(101) surface of α-cristobalite SiO₂ with a single-silanol density of 4.9 nm⁻², Cl atom (in C3H8ClOSi; bonded to Si) of the adsorbed product of the step O-Si(nPr)Cl2* + H2O → O-Si(nPr)Cl(OH)* + HCl (earlier: Si(nPr)Cl3 binds at O-H and loses Cl as HCl), coverage = 0.61/nm2 by r2SCAN ΔSCF on r2SCAN+rVV10 geometries (remark: not checked against measurements; the product may have lower forms) => core-level Cl 2p3/2 binding-energy shift (relative to Cl bonded to Si in gaseous Si(nPr)Cl3) -0.72 eV, initial-state part of the Cl 2p3/2 shift (relative to Cl bonded to Si in gaseous Si(nPr)Cl3) -0.16 eV, final-state (screening) part of the Cl 2p3/2 shift (relative to Cl bonded to Si in gaseous Si(nPr)Cl3) -0.56 eV
F-terminated amorphous Al₂O₃ (7.2 F nm⁻²), Cl atom (bonded to Al, and to Al of the surface) of intact adsorbed AlCl3, coverage = 0.90/nm2 by PBEsol ΔSCF on r2SCAN+rVV10 geometries (remark: not checked against measurements; one small patch, and a learned potential made the glass; the surface is metastable, as it has a lower form; a bond of the surface opens) => core-level Cl 2p3/2 binding-energy shift (relative to Cl bonded to Al in gaseous AlCl3) -0.35 eV
clean (001) face of TiSi₂ in the C54 structure, Cl atom (bonded to B, and to Ti of the surface; one of 3 alike) of intact adsorbed BCl3, coverage = 0.64/nm2 by r2SCAN ΔSCF on r2SCAN+rVV10 geometries (remark: not checked against measurements; the thin slab distorts; the surface is metastable, as it has a lower form) => core-level Cl 2p3/2 binding-energy shift (relative to Cl bonded to B in gaseous BCl3, after adding the adsorbate-free surface's work function) -3.13 eV, initial-state part of the Cl 2p3/2 shift (relative to Cl bonded to B in gaseous BCl3, after adding the adsorbate-free surface's work function) -0.40 eV, final-state (screening) part of the Cl 2p3/2 shift (relative to Cl bonded to B in gaseous BCl3, after adding the adsorbate-free surface's work function) -2.73 eV
clean (110) surface of molybdenum, Cl atom (bonded to Mo) of intact adsorbed MoCl5, coverage = 0.89/nm2 by RPBE ΔSCF on r2SCAN+rVV10 geometries (remark: not checked against measurements; may be in another magnetic state; at best metastable, as a reacted form is lower; a charge-transfer final state, so the main line may lie higher) => core-level Cl 2p3/2 binding-energy shift (relative to Cl bonded to H in gaseous HCl, after adding the adsorbate-free surface's work function) -5.85 eV
pristine NiSi(010) in the Pnma setting with b as the smallest lattice parameter, Cl atom (bonded to Si of the surface) of reacted MoCl5 (split into Cl4Mo (on Ni and Si) and Cl (on Si)), coverage = 0.89/nm2 by PBEsol ΔSCF on r2SCAN+rVV10 geometries (remark: not checked against measurements; the thin slab distorts; the surface is metastable, as it has a lower form; other products may be lower) => core-level Cl 2p3/2 binding-energy shift (relative to Cl bonded to H in gaseous HCl, after adding the adsorbate-free surface's work function) -4.17 eV
pristine p(2×2)-reconstructed Si(100) with buckled dimers, Cl atom (bonded to Hf; one of 2 alike) of intact adsorbed HfCl4, coverage = 0.85/nm2 by PBEsol ΔSCF on r2SCAN+rVV10 geometries (remark: not checked against measurements; at best metastable, as a reacted form is lower; less sure, as electrons probably drifted into a level that the hole pulls down) => core-level Cl 2p3/2 binding-energy shift (relative to Cl bonded to Hf in gaseous HfCl4) -2.35 eV
clean CoSi₂(111) with the surface stacking sequence Si/Co/Si, Cl atom (in ClHSi; bonded to Si) of reacted SiH2Cl2 (split into ClH2Si (on Co and Si) and Cl (on Co and Si)), coverage = 0.91/nm2 by r2SCAN ΔSCF on r2SCAN+rVV10 geometries (remark: not checked against measurements; other products may be lower) => core-level Cl 2p3/2 binding-energy shift (relative to Cl bonded to Si in gaseous SiH2Cl2, after adding the adsorbate-free surface's work function) -2.04 eV, initial-state part of the Cl 2p3/2 shift (relative to Cl bonded to Si in gaseous SiH2Cl2, after adding the adsorbate-free surface's work function) 0.36 eV, final-state (screening) part of the Cl 2p3/2 shift (relative to Cl bonded to Si in gaseous SiH2Cl2, after adding the adsorbate-free surface's work function) -2.40 eV
bare (-111) surface of monoclinic HfO₂, Cl atom (bonded to Zr, and to Hf of the surface; one of 2 alike) of intact adsorbed ZrCl4, coverage = 0.76/nm2 by r2SCAN ΔSCF on r2SCAN+rVV10 geometries (remark: not checked against measurements; partly dissociated, with a bond stretched by over 18%) => core-level Cl 2p3/2 binding-energy shift (relative to Cl bonded to Zr in gaseous ZrCl4) -2.24 eV, initial-state part of the Cl 2p3/2 shift (relative to Cl bonded to Zr in gaseous ZrCl4) -1.06 eV, final-state (screening) part of the Cl 2p3/2 shift (relative to Cl bonded to Zr in gaseous ZrCl4) -1.18 eV
bare a-InGaZnO₄, Cl atom (bonded to Mo, and to In of the surface) of intact adsorbed MoO2Cl2, coverage = 0.86/nm2 by HSE06 ΔSCF on r2SCAN+rVV10 geometries (remark: not checked against measurements; one small patch, and a learned potential made the glass; partly dissociated, with a bond stretched by over 18%; at best metastable, as a reacted form is lower) => core-level Cl 2p3/2 binding-energy shift (relative to Cl bonded to Mo in gaseous MoO2Cl2) -1.63 eV
clean (111) surface of iridium, Cl atom (in Cl3OW; bonded to W, and to Ir of the surface; Cl-W 2.37 Å, Cl-surface Ir 2.45 Å) of reacted WOCl4 (split into Cl3OW (on Ir) and Cl (on Ir)), coverage = 0.98/nm2 by RPBE ΔSCF on r2SCAN+rVV10 geometries (remark: not checked against measurements; other products may be lower) => core-level Cl 2p3/2 binding-energy shift (relative to Cl bonded to W in gaseous WOCl4, after adding the adsorbate-free surface's work function) -1.65 eV
bare Ru(0001), Cl atom (in ClIn; bonded to In) of reacted InCl3 (split into ClIn (on Ru) and 2 × Cl (on Ru)), coverage 0.99 per nm² by RPBE ΔSCF on r2SCAN+rVV10 geometries (remark: not checked against measurements; other products may be lower; a charge-transfer final state, so the main line may lie higher) => core-level Cl 2p3/2 binding-energy shift (relative to Cl bonded to In in gaseous InCl3, after adding the adsorbate-free surface's work function) -2.86 eV
clean (0001) surface of cobalt, Cl atom (in Cl3Hf; bonded to Hf, and to Co of the surface) of the adsorbed product of the step HfCl4 → HfCl3* + Cl*, coverage = 1.19/nm2 by RPBE ΔSCF on r2SCAN+rVV10 geometries (remark: not checked against measurements; the product may have lower forms) => core-level Cl 2p3/2 binding-energy shift (relative to Cl bonded to Hf in gaseous HfCl4, after adding the adsorbate-free surface's work function) -2.36 eV